| Compound | Space group | Method | Result |
|---|---|---|---|
| Bi3MgO6 | R-3 | r2SCAN | ratio of the two largest principal plasma energies (smaller/larger) 1; fraction of incident solar radiation absorbed by a flat surface 82 %; T_vis (daylight, 10 nm thick film) 85 %; plasmonic figure of merit −ε′/ε″ at 633 nm 0.00; optical reflectivity at a wavelength of 633 nm 16 %; reflectance difference between polarizations at 633 nm 4 points |
| rhombohedral Zr₄PbC₃ | #166 | r2SCAN | signed spin polarisation of the current (majority +, minority −) 0.00 %; minimum directional plasma frequency 3.08 eV; largest principal plasma frequency 4.51 eV; electron mean free path–resistivity product λρ_0 17.7 10⁻¹⁶ Ω m²; best-axis resistivity scaling figure of merit ρ_0 × λ 14.6 10⁻¹⁶ Ω m²; ρλ along the worst axis 31.2 10⁻¹⁶ Ω m² |
| tetragonal Li₂PbGeO₄ | #121 | HSE06 | calculated bandgap energy 3.97 eV |
| Sc3S4 | R3m | vdW-DF-cx | theoretical density 3.15 g/cm³; energy relative to the most stable decomposition products 110 meV per atom; Fermi-level density of states 0.27 per eV per atom |